DFT results

Task: estimate the transition-state theory on optB88-vdW//r²SCAN+rVV10 result for the reaction C4H7O2* + H* → nPrCOOH at a full inhibitor layer of butanoic acid (bound by nPrCOOH + OH* → C4H7O2* + H2O; 5.0 per nm²) on a-HfO2 with a surface OH coverage of 6.7 per nm² (1.19 nm² periodic slab model) (remark: r2SCAN+rVV10 missed its lab check on layers' densities and losses; one patch of a glass that a learned potential made).
Answer: Arrhenius activation energy of the forward reaction (250 °C) 1.33 eV, log10 of the rate constant of the forward reaction in s⁻¹ (250 °C) 0.6, log10 of the reverse rate constant in s⁻¹ (250 °C) 12.7, Arrhenius activation energy of desorption of the gaseous product (250 °C) 1.25 eV and log10 of the rate constant of desorption of the gaseous product in s⁻¹ (250 °C) 6.5